Simulation summary

- amorphous oxide with a metal composition of In:Ga:Zn = 2:1:3, O atom (bonded to 2 In and 2 Zn at 1.97 to 2.26 Å), pristine structure from quench run 5: HSE06 on r²SCAN geometries (remark: such values missed their lab check; a learned potential made the glass) ¹⁷O NMR quadrupolar coupling parameter C_Q 2.30 MHz
- iridium cyclo[C(CH2)CHCHCHCH] fragment on Ir(211) with a 3.7 O/nm² precoverage, 1.09 nm² surface supercell: rev-vdW-DF2 (remark: this method missed its lab check on clean surfaces; an adsorbate's ring lies on the surface, and has nearly left its metal; it binds differently on the clean surface) adsorption energy relative to that on the clean surface (positive = destabilized) 1.01 eV
- bulk solid MgO (Fm-3m), etch reaction MgO(s) + 2 CH3SH(g) → Mg(SCH3)2(g) + H2O(g): rev-vdW-DF2//r²SCAN+rVV10 (remark: only r2SCAN+rVV10 has a lab check's verdict) overall energy of reaction per atom etched 3.00 eV
- the second transition state in the aqueous cleavage of the Y-O bond of YCl2(H2O)-OY(OH)2(H2O) (a cluster model of Y2O3) by H3PO4, 3 further explicit waters, etchant at 1 mol/L, a path on which the metal first binds the new group; at this point: Y-O forms: B3LYP-D4/C-PCM r(Y–O_leaving) 2.264 angstrom, modulus of the imaginary frequency ω_i 105 cm-1, Y-O distance (forming bond) 3.210 angstrom, ∠(forming bond, bond to LG) 81 degrees
- outward C diffusion at the Ni-terminated (100) surface of δ-Ni2Si, b < a < c setting, 1.9 C/nm², from the most stable site 2.15–4.3 Å deep to the most stable site within 2.15 Å of the surface: rev-vdW-DF2 (remark: not checked against measurements; the saddle leads to a state with a displaced host atom) overall activation energy (no ZPE) 0.74 eV, change in the energy barrier on including zero-point energy -0.04 eV, pre-exponential factor at 300 °C 9.1e+12 s⁻¹
- amorphous InGaO_x (In/Ga = 1/2), O atom (bonded to 2 In and 1 Ga; 3.78 Å from the defect) at interstitial H (charge -1; as a hydroxyl; nearest metals Ga at 2.5 Å, Ga at 2.6 Å, In at 2.6 Å, Ga at 2.8 Å and In at 2.8 Å): r2SCAN meta-GGA (remark: such values missed their lab check; a learned potential made the glass; metals trap two of the electrons, and in HSE06 such forms are almost never as stable as charge +1; includes a lasting rearrangement of the glass) ¹⁷O NMR quadrupolar coupling parameter C_Q 6.01 MHz, quadrupole asymmetry parameter η 0.34
- grain boundary diffusion of C in bcc Mo along the Σ3(111)[1-10] symmetric tilt boundary: DFT (PBEsol) (remark: the same calculation in r2SCAN missed its lab check) Q along [1-10] (formation + migration) 2.07 eV, Q along [11-2] (formation + migration) 2.11 eV, activation energy difference relative to bulk diffusion, along the easiest direction 0.74 eV, activation energy in the easiest direction minus the bulk value, plus the segregation energy -1.67 eV
- amorphous InGaO_x (In/Ga = 1/5), H atom (neighbours Ga at 1.65 Å (which has 4 O), Ga at 1.80 Å (4 O); nearest O at 2.33 and 2.37 Å; H at 2.00 Å) at an O vacancy with two H 4.0 and 5.8 Å away (charge +2; as one H on metal and a hydroxyl; the missing O was bonded to 3 Ga; the metals nearest to the vacant site are Ga at 2.1 Å, Ga at 2.2 Å, Ga at 2.6 Å, Ga at 2.8 Å and Ga at 3.0 Å): r2SCAN meta-GGA (remark: such values missed their lab check, which had only other elements; a learned potential made the glass; includes a lasting rearrangement of the glass) ²H quadrupole coupling constant C_Q 0.055 MHz, quadrupole asymmetry parameter η 0.74
- bare Au(111) following chlorine adsorption, 4.6 × 10¹⁴ cm⁻² Cl added, surface unit cell of 0.87 nm²: r²SCAN+rVV10 mean net atomic charge (Bader) before modification, surface Au that gains 1 added Cl neighbours -0.03 e, avg. Bader partial charge, surface Au carrying 1 added Cl, after modification 0.10 e, mean interatomic distance, prior to modification, along the Au–Au back bonds that stay intact, for surface Au binding 1 added Cl 2.907 angstrom, mean Au–Au back-bond length after modification, intact back bonds of surface Au bonded to 1 added Cl 2.897 angstrom
- amorphous GeSe, reaction Ge-Ge + HF → Ge-F + H-Ge of one molecule with one Ge-Ge bond, at one 2.53 Å bond picked as typical, with the attacked Ge bonded to 2 Se and 2 Ge, and the leaving Ge to 2 Se and 2 Ge at angles of 95°, 108° and 139° to the bond, in the product: r²SCAN+rVV10 (remark: a learned potential made the glass; other bonds change too) distance between the attacked and leaving Ge atoms 3.34 angstrom, Ge(attacked)–F(molecule) distance 1.82 angstrom, r(F_mol···H_transferred) 2.45 angstrom, distance of the transferred hydrogen atom from the leaving germanium atom 1.89 angstrom
- vanadium mononitride (P-6m2, #187), vacancy-assisted germanium migration, on the N sublattice, in a pair with one N vacancy: r2SCAN meta-GGA (remark: this method missed its lab check; a structure wasn't relaxed in its final electronic state) activation energy of diffusion at a fixed vacancy concentration 3.17 eV
- wurtzite aluminium nitride, silicon–vacancy defect pair (SiAl–VN), charge +1, spin 1/2, about Cs symmetry, nucleus: Al with 4 N at 1.87 to 1.92 Å, 3.09 Å from the atom with the most spin, mean of 2 alike: PBEsol on HSE06 geometries (remark: the isotropic part lacks core polarization) ²⁷Al isotropic hyperfine coupling constant 13.3 MHz, ²⁷Al anisotropic hyperfine constant b (A∥ = a + 2b) 1.11 MHz
- amorphous In-Ga-Zn oxide (In:Ga:Zn = 2:3:1), 11 O atoms (those within 4 Å of the defect) at an O vacancy (charge +2; the missing O was bonded to 3 In and 1 Ga; nearest metals In at 2.4 Å, In at 2.4 Å, In at 2.5 Å, Ga at 2.6 Å and Ga at 2.6 Å): r2SCAN meta-GGA (remark: not checked against measurements; a learned potential made the glass; includes a lasting rearrangement of the glass; without the cell's charged background, about 0.2 eV higher per unit of positive charge) average initial-state O 1s core-level binding energy shift relative to the same atoms in the defect-free structure 0.18 eV
- the reaction AlF2* → AlF* + F* on Rh(100): optB88-vdW//rev-vdW-DF2 (remark: the same calculation in rev-vdW-DF2 missed its lab check) transition-state energy relative to the adsorbed reactant 0.86 eV
- hydrolytic Si–N scission by the acid H3O⁺(aq) in a Si(NH2)3-NH2 cluster representing silicon nitride, no further explicit waters, etchant at 1 mol/L, an alternative to the lowest path found, associative path: PBE0-D3(BJ)/SMD//B3LYP-D4 (remark: this method missed its lab check; with so few waters the barrier may be far off; ωB97M-V's Si-N barriers are far below those from measured etch rates) effective activation Gibbs energy at 25 °C (maximum rise above the lowest preceding minimum, reactants included) 59.9 kJ/mol
- Nb_4/WC(0001)-W (clean surface, W-terminated), lowest total energy among the structures sampled, no cluster-surface reaction: DFT (PBEsol) (remark: the same calculation in r2SCAN+rVV10 missed its lab check) E_b/n relative to isolated adatoms (positive = attractive) 0.56 eV, E_detach (one atom to an isolated adatom) 0.85 eV, energy per atom above the bulk-metal reference 0.66 eV, fragmentation energy into adsorbed clusters of 2 and 2 atoms 0.92 eV
- tantalum disilicide (P6222, #180), C40-type, sheared along [0001] on the (11-20) plane, remaining stresses relaxed to zero: r2SCAN meta-GGA d(Si–Si) (most elongated Si–Si bond, shear strain γ = 0%) 2.547 angstrom, d(Si–Si) (most elongated Si–Si bond, shear strain γ = 1.4%) 2.557 angstrom, d(Si–Si) (most elongated Si–Si bond, shear strain γ = 3.5%) 2.572 angstrom, d(Si–Si) (most elongated Si–Si bond, shear strain γ = 7%) 2.597 angstrom, d(Si–Si) (most elongated Si–Si bond, shear strain γ = 10.5%) 2.625 angstrom, d(Si–Si) (most elongated Si–Si bond, shear strain γ = 14%) 2.655 angstrom
- bare (110) surface of NiAl, ordered monolayer of the carboxylic acid C12H24O2 (R-COOH → RCOO* + ½ H2, R = undecyl), packing density 4.33 molecules/nm², 1 per supercell: BEEF-vdW on rev-vdW-DF2 geometries (remark: not checked against measurements) grafting energy per molecule from the vapour onto the ungrafted surface (favourable when negative) -2.12 eV, φ (uncoated substrate) 4.93 eV
- H3PO4-mediated Si–O bond scission in the SiO2 model cluster Si(OH)2F-OSi(OH)3 in water, no added explicit waters, c(etchant) = 1 mol dm⁻³, via an associative pathway: PBE0-D3(BJ)/SMD//B3LYP-D4 (remark: this method missed its lab check) effective activation Gibbs energy at 25 °C (maximum rise above the lowest preceding minimum, reactants included) 61.8 kJ/mol, log10(k_Eyring/s⁻¹) per bond at 25 °C with 1 mol/L etchant 2.0
- polar orthorhombic (Pca21) ZrO2 with N on 1.56% of the anion sites and H on 1.56% of the anion sites, stress-free, Zr32O62NH cell: r²SCAN+rVV10 average volume per cation 33.92 Å^3, average polar distortion amplitude per anion, measured from the fluorite positions 0.286 angstrom
- amorphous InGaO_x (In/Ga = 3/1), O atom (bonded to 1 In and 3 Ga; 3.23 Å from the defect) at interstitial H (charge +1; as a hydroxyl; nearest metals In at 2.6 Å, Ga at 2.6 Å, Ga at 2.7 Å, In at 2.9 Å and In at 2.9 Å): LAK on r²SCAN geometries (remark: such values missed their lab check; a learned potential made the glass; the sign means little, as η is near 1) ¹⁷O NMR quadrupolar coupling parameter C_Q -2.04 MHz
- an N vacancy with added F near the interface of Si3N4 on Si(001), 0.3 Å into the amorphous Si3N4 from interface 1: HSE06 hybrid DFT (remark: one site in one model; a nearby site is lower; a lower state of another sort isn't counted; the defect moves or rebonds away from this site; includes a wider rearrangement of the stack; not checked against measurements) E_b (>0 bound) vs. interstitial F at 4.5 Å in a-Si3N4, E_F = E_VBM(Si) 5.11 eV
- COOH* → CO2* + H* on Si/Ti-terminated Ti5Si3(0001): RPBE//rev-vdW-DF2 (remark: not checked against measurements; the program warned about an electronic state) reaction energy for separately adsorbed reactants and products -1.80 eV
- zinc blende gallium(III) antimonide (F-43m, #216), oxygen incorporated on the antimony sublattice (OSb), N↑ − N↓ equivalent to 0 μB at q = +1 and 1 μB at q = 0: DD-r²SCAN (remark: one charge is never the lowest (negative U); such values missed their lab check) photon energy of vertical emission on electron capture at charge +1, if radiative 0.08 eV, vertical photoionization energy for electron emission from charge state 0 0.62 eV, vertical emission energy for radiative hole capture at charge state 0 0.08 eV, E_opt (vertical), hole photoionization to the valence band from charge +1 0.62 eV
- silylation channel of the gas-phase Sn(CH3)4 + Si2H6 reaction leading to Sn(SiH3)(CH3)3 + SiH3CH3: PW6B95-D3(BJ)//ωB97X-D3(BJ) (remark: not checked against measurements) enthalpy of the singlet transition state relative to the separated reactants at 298 K 252.0 kJ/mol
- AlH(CH3) adsorbed on Al-terminated RuAl(100) precovered with 14.9 Al per nm², 1.07 nm² cell: optB88-vdW//rev-vdW-DF2 (remark: the same calculation in rev-vdW-DF2 missed its lab check on clean surfaces; the layer is metastable) formation energy referenced to solid aluminum and CH4 gas 0.07 eV, adsorption energy relative to that on the clean surface (positive = destabilized) 0.01 eV
- SiH3N(CH3)2* dissociation to SiH2N(CH3)2* and H* on the Co/Si-terminated CoSi(100) surface at a preadsorbed CO coverage of 3.4 nm⁻², 1.17 nm² surface supercell: harmonic transition-state theory on rev-vdW-DF2 (remark: this method missed its lab check on clean surfaces' barriers; an adsorbed state may be short-lived; it may split as it lands; may be too fast, as any rise to the separated fragments isn't counted) log10 k_fwd (s⁻¹) at 200 °C 12.4, log10 k_fwd (s⁻¹) at 300 °C 12.6, log10 k_fwd (s⁻¹) at 400 °C 12.8
- ZrSSe (Se-Zr-S from the bottom) on PtSe2 bilayer in AbC BcA stacking, stacking sequence read from the bottom up, capital letters denote anions, lattice-matched by strain: rev-vdW-DF2 with spin-orbit coupling (remark: not checked against measurements) theoretical band gap 0.31 eV
- substrate-free Hf0.5Zr0.5O2 film 8 cation layers thick, cut parallel to the (201) plane of the antipolar Pbca crystal, Miller indices referred to a 10.0 × 5.2 × 5.1 Å cell, alternating Hf and Zr planes, 6 H2O adsorbed per 75 Å² cell on each surface: r²SCAN+rVV10 (remark: not checked against measurements; some molecules are loosely bound and turn easily; sensitive to the arrangement of H) ⟨d_bond⟩ in cation layer 7 from the higher-E_vac face 2.143 angstrom, ⟨d_bond⟩ in cation layer 8 from the higher-E_vac face 2.115 angstrom
- the reaction Ru(Me-amd)2(CO)2* → Ru(Me-amd)(CO)2* + Me-amd* on Ru(0001) precovered with 10.1 H per nm², 1.59 nm² cell, Me-amd: N,N'-dimethylacetamidinate: rev-vdW-DF2 (remark: the search may have missed a lower arrangement of the layer) TS Ru···N distance (bond cleavage) 2.89 angstrom, imaginary frequency of the transition state (magnitude, rigid slab) 99 cm-1, transition-state net Bader charge of the adsorbate -0.73 e, change in forward activation energy on including zero-point energy -0.06 eV
- oxygen-modified β-Si3N4(10-10) (formerly bare, 2 N substituted by 3 O, 0.8 per nm²), recoil ejection of SiO from the surface, whole SiO group kicked away from the surface along its normal, ligands shared with neighbours included, 3 Si-N and 1 O-Si surface bonds, Si 1.21 Å below the topmost atom, 1.32 nm² slab cell at 0 K: PBEsol on r²SCAN geometries (remark: not checked against measurements) frozen-geometry removal energy E_rem of neutral SiO 11.67 eV
- gaseous C5Me5H, name: pentamethylcyclopentadiene: binary-encounter-Bethe (BEB) theory on G0W0 levels//ωB97X-D3(BJ) (remark: this method missed its lab check) peak total electron-impact ionisation cross-section 27.5 Å²